First-principles data

crystal & case & theory & remark & computed change in the band gap from the dopants' lattice strain alone [eV] \\
\hline
cubic In$_2$O$_3$ (space group Ia-3) in which Mo replaces 1.56% of the In atoms (4.8×10²⁰ cm⁻³) & periodic dopant array (neutral), site among 6 O, lattice not relaxed for doping (undoped r2SCAN), site symmetry -3 & DFT (r2SCAN) & not checked against measurements; another form is close in energy, and other methods may prefer it & 0.002 \\
diamond (Fd-3m) with Ge on 1.56% of the C sites (2.8×10²¹ cm⁻³) & periodic array of neutral dopants, at the undoped r2SCAN lattice & DFT (r2SCAN) & not checked against measurements & -0.072 \\
0.781 at.% Be-substituted Ge (Fd-3m, impurity density 3.4×10²⁰ cm⁻³) & neutral dopants in a periodic supercell, undoped r2SCAN lattice parameters & DFT (r2SCAN) & not checked against measurements & 0.013 \\
GaSb (space group F-43m) doped with Mg to 1.1×10²¹ cm⁻³ (6.25% substitution of Ga) & periodic impurities in the neutral charge state, lattice vectors from r2SCAN+rVV10 before doping & DFT (r2SCAN) & not checked against measurements & -0.065 \\
heavily Ge-doped diamond (Fd-3m, doping concentration 5.5 × 10²¹ cm⁻³, 3.12% of C lattice sites) & neutral dopants in a periodic supercell, undoped r2SCAN lattice parameters & DFT (r2SCAN) & not checked against measurements & -0.145 \\